Simulation summary

Task: estimate the DFT-PBEsol result for Co2AgPd (P-6m2).
Answer: density of states within about 0.4 eV of the Fermi energy 1.155 states/eV per atom, electron spin polarization in an energy window around E_F -74.07 % and largest on-site spin moment 1.917 μ_B

Task: estimate the DFT-r2SCAN result for Ag2CuAl (Cm) (Cm atomic arrangement with 50% mixed pairs).
Answer: density of states within about 0.4 eV of the Fermi energy 0.251 states/eV per atom

Task: estimate the DFT-PBEsol result for W2CuNiAl8 (P4/mmm).
Answer: density of states within about 0.4 eV of the Fermi energy 0.190 states/eV per atom

Task: estimate the r2SCAN+rVV10 result for RuCo2PdSi8 (Pmmm).
Answer: density of states within about 0.4 eV of the Fermi energy 0.277 states/eV per atom

Q: What does DFT-PBEsol give for ZrTiN2 (P2/m) ([001] axis strained uniaxially by +2.4%)?
A: The density of states within about 0.4 eV of the Fermi energy is 0.378 states/eV per atom, the strain energy is 6.942 meV per atom and the stress along the uniaxial loading direction (positive for tension) is 8.914 GPa.

Task: estimate the DFT-PBE result for orthorhombic CuSe (under biaxial strain of +0.8% in the (001) plane).
Answer: density of states within about 0.4 eV of the Fermi energy 0.376 states/eV per atom

Q: What does DFT-PBEsol give for Ti3Ta3Al2C4 (P3m1)?
A: The density of states within about 0.4 eV of the Fermi energy is 0.317 states/eV per atom.

Task: estimate the DFT-PBEsol result for Sn3C2Ge (P3m1).
Answer: density of states within about 0.4 eV of the Fermi energy 0.161 states/eV per atom

Q: What does DFT-PBE give for Sn3GeTe8 (P2/m)?
A: The density of states within about 0.4 eV of the Fermi energy is 0.623 states/eV per atom.

Q: What does DFT-PBEsol give for Ti5Mo2C3N4 (Cm) (-1.5% biaxial strain in the (001) plane)?
A: The density of states within about 0.4 eV of the Fermi energy is 0.394 states/eV per atom, the strain energy is 8.037 meV per atom and the average of the two in-plane principal stresses (tension taken as positive) is -9.030 GPa.

Q: What does DFT (LDA) give for MoCoAl10 (R-3) (under biaxial strain of +0.8% in the (0001) plane)?
A: The density of states within about 0.4 eV of the Fermi energy is 0.478 states/eV per atom, the strain energy is 1.043 meV per atom and the average of the two in-plane principal stresses (tension taken as positive) is 1.489 GPa.

Task: estimate the DFT-r2SCAN result for Ta3Nb2VN6 (P3) (under biaxial strain of +2.4% in the (0001) plane).
Answer: density of states within about 0.4 eV of the Fermi energy 0.143 states/eV per atom, strain energy 26.08 meV per atom and average of the two in-plane principal stresses (tension taken as positive) 15.18 GPa

Q: What does GFN1-xTB (tight binding) give for NbW2MoSe8 (Imm2) (under biaxial strain of +0.75% in the (010) plane)?
A: The density of states within about 0.4 eV of the Fermi energy is 0.317 states/eV per atom, the strain energy is 1.150 meV per atom and the average of the two in-plane principal stresses (tension taken as positive) is 1.220 GPa.

Task: estimate the GFN1-xTB (tight binding) result for MoSi3C4 (Cm) (-1% uniaxial strain along [001]) (remark: doubtful: the average over energy may be far from the value at the Fermi level itself, and can even change the other way).
Answer: density of states within about 0.4 eV of the Fermi energy 0.205 states/eV per atom

Q: What does optB88-vdW give for As (Imma) (at a pressure of 2 GPa)?
A: The density of states within about 0.4 eV of the Fermi energy is 0.123 states/eV per atom and the enthalpy relative to the Cmce phase is -17.88 meV per atom.

Task: estimate the DFT-PBEsol result for Hf3ZrTi2N6 (P-1) (-0.8% biaxial strain in the (001) plane) (remark: doubtful: it relaxed to a cell whose proportions differ from the given one's by over 8%).
Answer: density of states within about 0.4 eV of the Fermi energy 0.353 states/eV per atom, strain energy 2.107 meV per atom and average of the two in-plane principal stresses (tension taken as positive) -4.034 GPa